Computed values

With RPBE ΔSCF on r2SCAN+rVV10 geometries, we obtain for a surface Mo atom (bonded to 10 Mo, and to C and Al of the adsorbate; 0.1 Å above the adsorbate-free surface's top heavy atom) beside the adsorbed product of the step AlMe* → Al* + Me* (earlier: AlMe3 monomer dissociates at its bond to Me, then the fragment gives Me to the face) on bare (110)-oriented molybdenum surface (adsorbate coverage of 0.89 per nm²) (remark: its lab check passed, but had no case like this; the product may have lower forms) a Mo 3d5/2 binding energy (referenced to the Fermi level, calibrated to one measured line) of 227.82 eV and a Mo 3d5/2 relative binding energy (substrate line set to zero) of -0.07 eV.